{"formula": "hollandite-type MnO2", "xc": "the RPA on the spins' coupling (on r²SCAN+U's orbitals)", "E_AFM − E_FM (RPA) [meV per magnetic atom]": -46, "RPA superexchange coupling across one anion [meV]": -11.5}
{"formula": "Mn4O(PO4)2", "sg": "P21/c, no. 14", "xc": "the RPA on the spins' coupling (on r²SCAN+U's orbitals)", "E_AFM − E_FM (RPA) [meV per magnetic atom]": -31}
{"formula": "inverse spinel NiFe2O4", "sg": "Imma, no. 74", "xc": "the RPA on the spins' coupling (on r²SCAN+U's orbitals)", "E_AFM − E_FM (RPA) [meV per magnetic atom]": -204}
{"formula": "MnAsO4", "sg": "P21/c, no. 14", "xc": "the RPA on the spins' coupling (on r²SCAN+U's orbitals)", "remark": "too small to rank the orders", "E_AFM − E_FM (RPA) [meV per magnetic atom]": -2}
{"formula": "Tl2NiMn2O6", "sg": "R-3, no. 148", "xc": "the RPA on the spins' coupling (on r²SCAN+U's orbitals)", "E_AFM − E_FM (RPA) [meV per magnetic atom]": -27}
{"formula": "Sr2FeO3Br", "sg": "P4/nmm, no. 129", "xc": "the RPA on the spins' coupling (on r²SCAN+U's orbitals)", "E_AFM − E_FM (RPA) [meV per magnetic atom]": -164, "RPA superexchange coupling across one anion [meV]": -41.0}
{"formula": "CaMnSi2O6", "sg": "C2/c, no. 15", "xc": "the RPA on the spins' coupling (on r²SCAN+U's orbitals)", "E_AFM − E_FM (RPA) [meV per magnetic atom]": -10}
{"formula": "CaMnSe2", "sg": "R-3m, no. 166", "xc": "the RPA on the spins' coupling (on r²SCAN+U's orbitals)", "remark": "too small to rank the orders", "E_AFM − E_FM (RPA) [meV per magnetic atom]": 1}
{"formula": "Fe9Ti3O16", "sg": "P-1, no. 2", "xc": "the RPA on the spins' coupling (on r²SCAN+U's orbitals)", "E_AFM − E_FM (RPA) [meV per magnetic atom]": -75}
{"formula": "BaAg2MnV2O8", "sg": "P-3, no. 147", "xc": "the RPA on the spins' coupling (on r²SCAN+U's orbitals)", "remark": "too small to rank the orders", "E_AFM − E_FM (RPA) [meV per magnetic atom]": 0.0}
{"formula": "MnGa2F6", "sg": "C2/c, no. 15", "xc": "the RPA on the spins' coupling (on r²SCAN+U's orbitals)", "remark": "too small to rank the orders", "E_AFM − E_FM (RPA) [meV per magnetic atom]": 0.0}
{"formula": "NaCrSi2O6", "sg": "C2/c", "xc": "the RPA on the spins' coupling (on r²SCAN+U's orbitals)", "remark": "too small to rank the orders", "E_AFM − E_FM (RPA) [meV per magnetic atom]": 0.0}
{"formula": "GaCrTeO6", "sg": "P42nm, no. 102", "xc": "the RPA on the spins' coupling (on r²SCAN+U's orbitals)", "remark": "too small to rank the orders", "E_AFM − E_FM (RPA) [meV per magnetic atom]": -1}
{"formula": "Li2Fe5Si5O16", "sg": "P1, no. 1", "xc": "the RPA on the spins' coupling (on r²SCAN+U's orbitals)", "E_AFM − E_FM (RPA) [meV per magnetic atom]": -14}
{"formula": "K3FeAs2O6", "sg": "P-3m1", "xc": "the RPA on the spins' coupling (on r²SCAN+U's orbitals)", "remark": "too small to rank the orders", "E_AFM − E_FM (RPA) [meV per magnetic atom]": -1}
{"formula": "ZnCrO(AsO4)", "sg": "C2/c, no. 15", "xc": "the RPA on the spins' coupling (on r²SCAN+U's orbitals)", "E_AFM − E_FM (RPA) [meV per magnetic atom]": -17, "RPA superexchange coupling across one anion [meV]": -8.6}
{"formula": "MnTi3V2(PO4)6", "sg": "R3, no. 146", "xc": "the RPA on the spins' coupling (on r²SCAN+U's orbitals)", "E_AFM − E_FM (RPA) [meV per magnetic atom]": -11}
{"formula": "rozenite (FeSO4·4H2O)", "xc": "the RPA on the spins' coupling (on r²SCAN+U's orbitals)", "remark": "too small to rank the orders", "E_AFM − E_FM (RPA) [meV per magnetic atom]": 0.0}
{"formula": "FeTiO3", "sg": "P-1, no. 2", "xc": "the RPA on the spins' coupling (on r²SCAN+U's orbitals)", "remark": "too small to rank the orders", "E_AFM − E_FM (RPA) [meV per magnetic atom]": -4}
{"formula": "KCrF3", "sg": "I4/mcm", "xc": "the RPA on the spins' coupling (on r²SCAN+U's orbitals)", "E_AFM − E_FM (RPA) [meV per magnetic atom]": -8, "RPA superexchange coupling across one anion [meV]": -4.2}
{"formula": "Mn7F16", "sg": "R-3, no. 148", "xc": "the RPA on the spins' coupling (on r²SCAN+U's orbitals)", "E_AFM − E_FM (RPA) [meV per magnetic atom]": -6}
{"formula": "Ca2MnF6", "sg": "P-3m1, no. 164", "xc": "the RPA on the spins' coupling (on r²SCAN+U's orbitals)", "remark": "too small to rank the orders", "E_AFM − E_FM (RPA) [meV per magnetic atom]": -4}
{"formula": "Fe7Sb10O18Br8", "sg": "P-1", "xc": "the RPA on the spins' coupling (on r²SCAN+U's orbitals)", "remark": "too small to rank the orders", "E_AFM − E_FM (RPA) [meV per magnetic atom]": -4}
{"formula": "TbMnO4", "sg": "I41/amd", "xc": "the RPA on the spins' coupling (on r²SCAN+U's orbitals)", "E_AFM − E_FM (RPA) [meV per magnetic atom]": -11}
{"formula": "SrMnSeO6", "sg": "P312, no. 149", "xc": "the RPA on the spins' coupling (on r²SCAN+U's orbitals)", "E_AFM − E_FM (RPA) [meV per magnetic atom]": -9}
{"formula": "Sr2CoRuO6", "sg": "C2/m, no. 12", "xc": "the RPA on the spins' coupling (on r²SCAN+U's orbitals)", "E_AFM − E_FM (RPA) [meV per magnetic atom]": -55, "RPA superexchange coupling across one anion [meV]": -27.7}
{"formula": "V2Si2O7", "sg": "P-1, no. 2", "xc": "the RPA on the spins' coupling (on r²SCAN+U's orbitals)", "E_AFM − E_FM (RPA) [meV per magnetic atom]": -6}
{"formula": "MgVO3", "sg": "Cmcm, no. 63", "xc": "the RPA on the spins' coupling (on r²SCAN+U's orbitals)", "remark": "too small to rank the orders", "E_AFM − E_FM (RPA) [meV per magnetic atom]": -1}
{"formula": "Li4Fe3GaO8", "sg": "P-4m2, no. 115", "xc": "the RPA on the spins' coupling (on r²SCAN+U's orbitals)", "E_AFM − E_FM (RPA) [meV per magnetic atom]": -146}
{"formula": "CuC4H4O4·H2O", "sg": "P-1", "xc": "the RPA on the spins' coupling (on r²SCAN+U's orbitals)", "E_AFM − E_FM (RPA) [meV per magnetic atom]": -13}
{"formula": "ferropseudobrookite (FeTi2O5)", "xc": "the RPA on the spins' coupling (on r²SCAN+U's orbitals)", "E_AFM − E_FM (RPA) [meV per magnetic atom]": -14, "RPA superexchange coupling across one anion [meV]": -6.8}
{"formula": "Ti3O(PO4)3", "sg": "P21/m", "xc": "the RPA on the spins' coupling (on r²SCAN+U's orbitals)", "E_AFM − E_FM (RPA) [meV per magnetic atom]": -24}